transition-state theory on rev-vdW-DF2//r²SCAN+rVV10 gives the reaction O-H* + TaF5 → O-TaF4* + HF (first ligand exchange) on hydroxylated m-HfO2(-111) slab carrying 2.3 terminal OH and 2.3 bridging OH groups per square nanometre (cell area 1.31 nm²) (remark: r2SCAN+rVV10 missed its lab check on barriers; a higher saddle may lie on the way; a lower path may exist; the products lie above the transition state) a log10 of the rate constant of crossing the barrier in s⁻¹ (from the adsorbed state, 100 °C) of -1.9, a log10 of the rate constant of crossing the barrier in s⁻¹ (from the adsorbed state, 200 °C) of 1.2, a log10 of the rate constant of crossing the barrier in s⁻¹ (from the adsorbed state, 300 °C) of 3.1 and a log10 of the rate constant of crossing the barrier in s⁻¹ (from the adsorbed state, 400 °C) of 4.5.
r²SCAN+rVV10//rev-vdW-DF2 predicts that the elementary step CH3CH(CH3)OH* ⟶ CH3CH(CH3)O* + H* on a Ru(0001) surface precovered with hexafluoroacetylacetonate at 1.3 nm⁻² (1.59 nm² cell, hfac: hexafluoroacetylacetonate) (remark: the same calculation in rev-vdW-DF2 missed its lab check on clean surfaces' barriers; the barrier may be too high, as the path starts above the reactants' lowest state) has an activation barrier from the adsorbed reactant of 1.08 eV.
HISS gives Zn-site Ge with added H close to the a-HfO2/a-InGaZn4O7 interface (in the amorphous InGaZn4O7, 1.7 Å away from interface 1) (remark: one site in one model; not checked against measurements) a binding energy (positive if bound) relative to a free H atom (Fermi level at the VBM of amorphous InGaZn4O7) of 6.07 eV, a binding energy (positive if bound) relative to a free H atom (Fermi level at mid-gap of amorphous InGaZn4O7) of 4.37 eV and a binding energy (positive if bound) relative to a free H atom (Fermi level at the CBM of amorphous InGaZn4O7) of 2.67 eV.
HISS predicts that an N vacancy with added H and F near the interface of Al2O3 on GaN(0001) (interface 1 (Al2O3 on Ga-polar GaN(0001)), 1.5 Å into the GaN) (remark: one site in one model; shallow levels aren't counted; its depth differs with its charge) has a stable charge with the Fermi level at the VBM of GaN of 3 e and a stable charge with the Fermi level at the CBM of GaN of -1 e.
r²SCAN on r²SCAN+rVV10 geometries predicts that a B atom (in BCl; bonded to Cl, and to 2 O of the surface) of the adsorbed product of the step O-H* + O-BCl2* → (O)2BCl* + HCl (earlier: BCl3 binds at O-H and loses Cl as HCl) on amorphous InGaZnO4 with 6.9 OH per nm² (coverage 0.86 per nm²) (remark: one small patch, and a learned potential made the glass; the surface is metastable, as it has a lower form; the product may have lower forms) has a Bader charge of B (ground state) of 2.26 e, a Bader charge of B (with the core hole, counting its charge) of 1.65 e and an adsorbate's gain of Bader electrons with the core hole (which overstates the charge transfer) of 0.96.
LAK ΔSCF on r²SCAN geometries gives a Ga atom (with a share of the trapped electrons; neighbours O at 1.83, 1.92 and 1.96 Å; nearest metal Ga at 2.51 Å; 1.61 Å from the defect) at an O vacancy (charge 0; the missing O was bonded to 3 Ga; nearest metals Ga at 1.6 Å, Ga at 1.6 Å, Ga at 2.7 Å, Ga at 3.1 Å and Ga at 3.6 Å) in a-Ga2O3 (remark: not checked against measurements; a learned potential made the glass) a core-level Ga 2p binding-energy shift (relative to its element's mean in the defect-free film) of -0.91 eV.
LAK ΔSCF on r²SCAN geometries gives an O atom (neighbours Zn at 1.87 Å (which has 3 O), Zn at 1.89 Å (4 O), Zn at 1.89 Å (4 O), Zn at 2.20 Å (5 O); 3.66 Å from the defect) at an O vacancy (charge +2; the missing O was bonded to 4 Zn; nearest metals Zn at 2.3 Å, Zn at 2.4 Å, Zn at 2.6 Å, Zn at 3.3 Å and Zn at 3.4 Å) in amorphous Ga-Zn mixed oxide with a molar Ga-to-Zn ratio of 1:5 (remark: not checked against measurements; a learned potential made the glass; without the cell's charged background, about 0.2 eV higher per unit of positive charge) a core-level O 1s binding-energy shift (relative to its element's mean in the defect-free film) of 0.57 eV.
ωB97M-V/C-PCM//B3LYP-D4 predicts that In–O bond cleavage in the indium silicate cluster model [In(OH)3–OSi(OH)3]⁻ by aqueous H3PO4 (with 3 extra explicit water molecules and 1 M etchant, route where the new group first attaches to the metal) (remark: this method missed its lab check; includes the metal's uptake of water; the metal may hold too few waters; forms with a further bridge, which can be much lower, were left out) has a Gibbs energy of the reactant complex relative to the separated reactants (25 °C) of -60.9 kJ/mol, a Gibbs energy of the first transition state relative to the separated reactants (In-O forms and In-O breaks, 25 °C) of -56.8 kJ/mol, a Gibbs energy of the second intermediate relative to the separated reactants (with the bond whole and a new group other than water on the metal, 25 °C) of -73.7 kJ/mol and a Gibbs energy of the product complex relative to the separated reactants (25 °C) of -67.8 kJ/mol.
transition-state theory on r²SCAN+rVV10 predicts that the reaction Si-C + H2S → Si-SH + H-C of one molecule with one Si-C bond in amorphous SiOCN (hydrogen content 11 at.%, cell composition Si40O40N18C10H14) (one representative 1.88 Å bond forming angles of 106°, 106° and 129° at C, with 2 O, 1 N and 1 C substituents on the attacked Si and 2 H and 2 Si on the leaving C) (remark: not checked against measurements; the glass is a bond-switching model; may be several orders of magnitude too high; no tunnelling or back reaction) has a log10 of the rate constant in s⁻¹ (once the molecule is beside the bond, 25 °C) of -18.9 and a log10 of the rate per bond in s⁻¹ (in equilibrium with the gas at 1 bar, 25 °C) of -35.9.
rev-vdW-DF2//r²SCAN+rVV10 gives the reaction Si(SiH3)4(g) → Si(SiH3)3* + SiH3* (dissociative adsorption) at the two atoms of one dimer (bare Ge and bare Ge) on otherwise H-terminated Ge(001)-(2×1) (2.56 nm² supercell) (remark: not checked against measurements) an adsorption energy before reaction (negative if bound) of -0.59 eV and a reaction energy (from the separated reactants to the product) of -1.88 eV.
r²SCAN gives the lithium-nitrogen pair (Li_Zn–N_Se) in zinc monoselenide (ZnSe) (charge -1, C3v symmetry, local vibrational mode: the 3rd highest of 3, degenerate) (remark: the cell may be too small) an isotope shift of the harmonic wavenumber (⁶Li in place of ⁷Li at the defect's Li) of 24.4 cm-1.
r²SCAN predicts that a free-standing 0.21 nm thick (110) film of osmium monosilicide (OsSi) in Pm-3m, #221 (1-atomic-layer slab, [1-10] transport direction, 300 K) (remark: not checked against measurements; magnetic here, unlike the bulk, perhaps spuriously) has a ballistic conductance per width of 4.18 G₀/nm, a ballistic conductance per cross-sectional area of 1.56 ×10¹⁵ S/m², a ratio to the bulk's ballistic conductance per area of 3.41, a ratio to the bulk's conductivity (at the same constant relaxation time) of 3.59 and a share of the ballistic conductance in the majority spin channel of 49 %.
HSE06 on r²SCAN geometries predicts that an In atom (with a share of the trapped electrons; neighbours O at 2.07, 2.18, 2.28 and 2.38 Å; nearest metal Ga at 2.72 Å; 1.48 Å from the defect) at an O vacancy holding one H (charge -1; as H on metal; the missing O was bonded to 1 In and 3 Ga; nearest metals In at 1.5 Å, Ga at 1.7 Å, Ga at 2.1 Å, Ga at 2.7 Å and Ga at 3.0 Å) in amorphous In-Ga mixed oxide with a molar In-to-Ga ratio of 1:1 (remark: such values missed their lab check, which had only other elements; a learned potential made the glass; metals trap two of the electrons, and in HSE06 such forms are almost never as stable as charge +1; includes a lasting rearrangement of the glass) has a quadrupole coupling C_Q of ¹¹⁵In of -425 MHz and a field-gradient asymmetry η of 0.70.
HSE06 predicts that the germanium-germanium pair (Ge_Si–Ge_Si) in beta-trisilicon tetranitride in P63/m, #176 (charge -1, spin 1/2, about C1 symmetry, nucleus: Ge with 4 N at 1.87 to 1.93 Å, part of the defect and with the most spin) (remark: this charge is never the stable one) has a net spin on the atom (in its Voronoi cell) of 0.349 electrons, a net s spin on the atom (in its PAW sphere) of 0.152 electrons, a net p spin on the atom (in its PAW sphere) of 0.081 electrons and a net d spin on the atom (in its PAW sphere) of 0.020 electrons.
rev-vdW-DF2 gives atomic N adsorbed on Al/Cu-terminated η2-CuAl(001) (axes b < c < a) a shortest bond from adsorbate N to surface Al of 1.81 Å and a shortest bond from adsorbate N to surface Cu of 2.15 Å.
RPBE//rev-vdW-DF2 predicts that NiI2* → NiI* + I* on the Al-terminated NiAl(100) surface (remark: the top lies below the separated reactants or products) has an activation barrier from the adsorbed reactant of -0.01 eV.
r²SCAN+rVV10 gives the reaction AlMe3 → AlMe2* + Me* (dissociative adsorption) on pristine Cu(100) surface (1.01 nm² supercell) (remark: the saddle may be that of another motion) a zero-point correction to the activation barrier (from the adsorbed state) of -0.03 eV and a zero-point correction to the transition-state energy (relative to the separated reactants) of -0.01 eV.
rev-vdW-DF2 gives the Si2H6* → 2 SiH3* reaction on the mixed cobalt/silicon-terminated CoSi(100) carrying 3.4 CH2CHCH2 nm⁻² (supercell area of 1.17 nm²) (remark: this method missed its lab check on clean surfaces' barriers; the layer rearranges into a higher form than its reference, and a lower one may exist; only an estimate, as no saddle converged) a reverse activation barrier from the separately adsorbed products of 1.03 eV, an energy of the transition state relative to the gas-phase reactant of -0.74 eV and an energy of the transition state less that on the clean surface, both relative to the gas of 1.00 eV.
r²SCAN predicts that a nickel interstitial defect in cubic yttrium sesquioxide in Ia-3, #206 (remark: may be far off, from a poor partition) has a Bader charge of the Ni atom (defect charge +4) of 1.37 e, a Bader charge of the Ni atom (defect charge +3) of 1.22 e, a Bader charge of the Ni atom (defect charge +2) of 1.06 e, a Bader charge of the Ni atom (defect charge +1) of 0.56 e, a Bader charge of the Ni atom (defect charge 0) of 0.04 e and a Bader charge of the Ni atom (defect charge -1) of -0.33 e.
r²SCAN gives an O atom (bonded to 3 Ga; 2.84 Å from the defect) at an O vacancy (charge 0; the missing O was bonded to 2 Ga and 1 Zn; nearest metals Zn at 1.5 Å, Ga at 1.9 Å, Ga at 2.4 Å, Ga at 2.9 Å and Zn at 3.2 Å) in amorphous Ga-Zn mixed oxide with a molar Ga-to-Zn ratio of 1:2 (remark: such values missed their lab check; a learned potential made the glass; includes a lasting rearrangement of the glass) a quadrupole coupling C_Q of ¹⁷O of 6.20 MHz and a field-gradient asymmetry η of 0.83.
PBEsol ΔSCF on r²SCAN+rVV10 geometries predicts that a Cl atom (in Cl3OW; bonded to W, and to 2 Mo of the surface) of reacted WOCl4 (split into Cl3OW (on Mo) and Cl (on Mo)) on bare Mo(110) (coverage 0.89 per nm²) (remark: its lab check passed, but had no case like this; other products may be lower) has a core-level Cl 2p3/2 binding energy (from the Fermi level, calibrated to one measured line) of 199.81 eV.
LDA gives tetragonal (P42/nmc) HfO2 co-doped with Al on 3.12% and Y on 3.12% of the cation sites, with compensating vacancies on 1.56% of the O sites (0 GPa, Hf30AlYO63 quasirandom supercell, single configuration) (remark: not checked against measurements; the tetragonal cell is distorted, and is tetragonal only on average) a mean optical permittivity of 5.06.
r²SCAN gives chlorine-doped TiO2 in the anatase (I41/amd) structure (Cl on 0.781% of O sites, 4.6×10²⁰ Cl atoms per cm³) (dopants neutral and periodically arranged, cell fixed at undoped r2SCAN, Wyckoff site symmetry m, no SOC) (remark: not checked against measurements; another form is close in energy, and other methods may prefer it) a Fermi level above the conduction band edge of 0.204 eV.
HSE06 (partly with r²SCAN force constants) + T-matrix and Boltzmann transport gives substitutional silicon on the tellurium site in zinc telluride (ZnTe) (1E20 defects/cc, defect charge -2, free-carrier scattering off) (remark: the same calculation in r2SCAN missed its lab check on dopants that give free carriers; the defect's scattering is probably a little low; the change in the bonds probably reaches beyond the atoms calculated) a mean phonon-defect scattering rate from the force-constant change alone (0.5 THz) of 0.027 ns⁻¹, a mean phonon-defect scattering rate from the force-constant change alone (1 THz) of 1.5 ns⁻¹, a mean phonon-defect scattering rate from the force-constant change alone (1.5 THz) of 46 ns⁻¹ and a mean phonon-defect scattering rate from the force-constant change alone (2 THz) of 30 ns⁻¹.